DFT-PBEsol predicts that V5B2Si T2 phase has a D(E) averaged from about 0.4 eV below to about 0.4 eV above E_F of 0.469 states/eV per atom. PET-OMAD-S+D3(BJ) (machine-learned potential) predicts that cubic BaCl2 (Fm-3m) has a Debye characteristic temperature from elastic data of 156.8 K. DFT-PBE gives Ta2NbN3 (P-3m1) an atomic volume of 11.0 Å³/atom. DFT-PBEsol gives GaAgTe2 (Aem2) an enthalpy of formation of -0.20 eV atom⁻¹. Measurements on GaAgTe2 (I-42d) find a formation enthalpy of -140.2 kJ/mol. PBE+U predicts that Ti2PbSrO6 (Imm2) has an electron effective mass of 0.87 mₑ. SevenNet-0+D3(BJ) (machine-learned potential) predicts that NbTaNa2O6 (R3) has an atomic volume of 12.1 Å³/atom. HSE06@PBE predicts that CsRbZrF6 (P-3m1) (+0.75% uniaxial strain along [1-100]) has a calculated VBM–CBM gap of 9.52 eV. DFT (LDA) predicts that γ-TiH (P42/mmc) (under 2.5 GPa) has a D(E) averaged from about 0.2 eV below to about 0.2 eV above E_F of 0.582 states/eV per atom and a mean magnitude of the group velocity on the Fermi surface of 2.571 10⁵ m/s. PET-OMat-S (machine-learned potential) predicts that rock-salt YN (Fm-3m) has a modulus of rigidity (Hill average) of 118.7 GPa, a VRH Young's modulus of 283.2 GPa, a C11 of 304.8 GPa, a C12 of 78.02 GPa, a C44 of 122.4 GPa and a ν_H of 0.193. DFT-PBE gives Mg3PbF8 (Pm-3m) a mass per unit volume of 4.850 g/cm^3, a mean nearest-neighbor separation of 2.261 angstrom, a lattice parameter a of 5.289 angstrom and a mean bond length between the Mg site and its 8 nearest neighbours of 2.245 angstrom. DFT-PBEsol predicts that SnGe (Pmma) (under 6 GPa) (remark: doubtful) has a D(E) averaged from about 0.2 eV below to about 0.2 eV above E_F of 0.066 states/eV per atom. DFT-PBE predicts that HfSi3O8 (C2/m) has a hole conductivity effective mass (directional harmonic mean) of 1.579 mₑ.